reaction Ru(CH2CHCHCH2)(PhEt)* → Ru(PhEt)* + CH2CHCHCH2* on Ru(0001) precovered with 7.5 NH per nm², 1.59 nm² cell, PhEt: ethylbenzene by harmonic transition-state theory on optB88-vdW//rev-vdW-DF2 (remark: the same calculation in rev-vdW-DF2 missed its lab check on clean surfaces' barriers; a lower path may have been missed; only an estimate, as no saddle converged; may be too fast, as any rise to the separated fragments isn't counted) => log10 of the forward rate constant in s⁻¹ (200 °C) 1.8, log10 of the forward rate constant in s⁻¹ (300 °C) 4.3, log10 of the forward rate constant in s⁻¹ (400 °C) 6.1, log10 of the reaction probability per collision from the gas (300 °C, if the layer doesn't block it) -5.9
the reaction N(CH3)2* + O* → CH3NCH2* + OH* on Mo(110) by harmonic transition-state theory on r2SCAN+rVV10//rev-vdW-DF2 (remark: the same calculation in rev-vdW-DF2 missed its lab check on barriers; a lower path, on which other bonds change too, may exist) => log10 of the forward rate constant in s⁻¹ (200 °C, per site at unit coverages) -1.1, log10 of the forward rate constant in s⁻¹ (300 °C, per site at unit coverages) 1.3, log10 of the forward rate constant in s⁻¹ (400 °C, per site at unit coverages) 2.9, log10 of the backward rate constant in s⁻¹ (300 °C, per site at unit coverages) 3.5